Q: What does DFT (PBEsol) give for Pt5Sc4Y [#123]?
A: The enthalpy of formation is -1.19 eV/atom.

Q: What does DFT (LDA) give for ZrB2C [R-3m]?
A: The enthalpy of formation is -0.43 eV/atom.

Q: What does DFT (r2SCAN) give for NbNi4 [#166]?
A: The enthalpy of formation is 0.17 eV/atom.

Q: What does DFT (r2SCAN) give for Ca2Ir2Pb [Immm]?
A: The enthalpy of formation is -0.46 eV/atom.

Q: What does SevenNet-0 (machine-learned potential) give for Li2PbSn [F-43m]?
A: The enthalpy of formation is -0.23 eV/atom.

Task: estimate the LAK result for B2Ga2P3Sb [#160] (remark: doubtful: it includes the strain energy of another functional's geometry).
Answer: enthalpy of formation -0.16 eV/atom

Task: estimate the hybrid DFT (HSE06) result for Pt2Cu4Al9 [P-3m1] (remark: doubtful: it includes the strain energy of another functional's geometry).
Answer: enthalpy of formation -0.53 eV/atom

Q: What does DFT (PBEsol) give for Cu2GdP2 [#139]?
A: The enthalpy of formation is -0.76 eV/atom.

Task: estimate the DFT (LDA) result for Al2SSe [#164].
Answer: enthalpy of formation -0.81 eV/atom

Q: What does DFT (PBEsol) give for Ni5PtTaTi [#25]?
A: The enthalpy of formation is -0.44 eV/atom.

Q: What does DFT (r2SCAN) give for CoCuLa2Mg [#123]?
A: The enthalpy of formation is 0.07 eV/atom.

Q: What does DFT (r2SCAN) give for Ti5Tl2Zn [#139]?
A: The enthalpy of formation is 0.00 eV/atom.